Computed values

Cu₂KSe₂ (I4/mmm, no. 139) | r²SCAN | rigidity modulus: 16 GPa | Young's modulus E: 41 GPa
Cu₆DyKO₈ (Pm3̄, no. 200) | r2SCAN+U | rigidity modulus: 76 GPa | Young's modulus E: 197 GPa
AgPt (P6̄m2, no. 187) | r²SCAN | rigidity modulus: 59 GPa | Young's modulus E: 160 GPa
P₂Pd₂Zr (P3̄m1, no. 164) | r²SCAN | rigidity modulus: 57 GPa | Young's modulus E: 153 GPa
Pd5TlP (P4/mmm) | r²SCAN | rigidity modulus: 53 GPa | Young's modulus E: 144 GPa
chalcopyrite CuS₂Tl (I4̄2d, no. 122) | r2SCAN+rVV10 | rigidity modulus: 23 GPa | Young's modulus E: 61 GPa
Au₃Pd (I4/mmm, no. 139) | r2SCAN+rVV10 | rigidity modulus: 32 GPa | Young's modulus E: 91 GPa
AgTe₂Tl₃ (P2₁/c, no. 14) | r2SCAN+rVV10 | rigidity modulus: 10 GPa | Young's modulus E: 28 GPa
OsV (Pm3̄m, no. 221) | r²SCAN | rigidity modulus: 142 GPa | Young's modulus E: 367 GPa
Al₂N₃Y (Cmc2₁, no. 36) | r²SCAN | rigidity modulus: 82 GPa | Young's modulus E: 214 GPa
C₂ReY₂ (Pnma, no. 62) | r²SCAN | rigidity modulus: 77.5 GPa | Young's modulus E: 193 GPa
CTiV₂ (Cmcm, no. 63) | r²SCAN | rigidity modulus: 122 GPa | Young's modulus E: 311 GPa
KO₃RbSn₂ (R3̄m, no. 166) | r2SCAN+rVV10 | rigidity modulus: 26 GPa | Young's modulus E: 62 GPa
GeTe₃Tl₃ (P1̄, no. 2) | r2SCAN+rVV10 | rigidity modulus: 8 GPa | Young's modulus E: 20 GPa
Au₃Pt₂Y (P6/mmm, no. 191) | r²SCAN | rigidity modulus: 50 GPa | Young's modulus E: 135 GPa
Bi₂CoY₆ (P6̄2m, no. 189) | r²SCAN | rigidity modulus: 26 GPa | Young's modulus E: 69 GPa
BiTi₆Tl (Pm3̄, no. 200) | r²SCAN | rigidity modulus: 59 GPa | Young's modulus E: 149 GPa
BFeSi (Cmcm, no. 63) | r²SCAN | rigidity modulus: 88 GPa | Young's modulus E: 223 GPa
AgBaO₂ (P4/mmm, no. 123) | r²SCAN | rigidity modulus: 51 GPa | Young's modulus E: 129 GPa
Y3RuCu2 (P4/mmm) | r²SCAN | rigidity modulus: 41 GPa | Young's modulus E: 106 GPa
Cs₂O₄Ru (Pnma, no. 62) | r²SCAN | rigidity modulus: 10 GPa | Young's modulus E: 26 GPa
beta-GaNaO₂ | r2SCAN+rVV10 | rigidity modulus: 33 GPa | Young's modulus E: 88 GPa
Mn2Co21B6 (Fm-3m) | r²SCAN | rigidity modulus: 89 GPa | Young's modulus E: 232 GPa
Al₃Ta₄ (P6/mmm, no. 191) | r²SCAN | rigidity modulus: 98 GPa | Young's modulus E: 249 GPa
NaNdFeWO6 (P21) | r2SCAN+U | rigidity modulus: 54 GPa | Young's modulus E: 142 GPa
Li₃MgNi₄O₈ (R3̄m, no. 166) | r²SCAN | rigidity modulus: 84 GPa | Young's modulus E: 215 GPa
AgCr₃O₈ (C2/m, no. 12) | r2SCAN+U+rVV10 | rigidity modulus: 32 GPa | Young's modulus E: 81 GPa
Hg₂LaTe (Cmcm, no. 63) | r2SCAN+rVV10 | rigidity modulus: 19 GPa | Young's modulus E: 50 GPa
Mg6MnO8 (Fm-3m) | r2SCAN+U | rigidity modulus: 114 GPa | Young's modulus E: 274 GPa
Dy₂O₄Sr (Pnma, no. 62) | r²SCAN | rigidity modulus: 69 GPa | Young's modulus E: 175 GPa
Ga₃GeSr₄ (Pmm2, no. 25) | r²SCAN | rigidity modulus: 22 GPa | Young's modulus E: 55 GPa
Al₆Cl₂₄NaSb₇Te₈ (P1, no. 1) | r2SCAN+rVV10 | rigidity modulus: 6 GPa | Young's modulus E: 17 GPa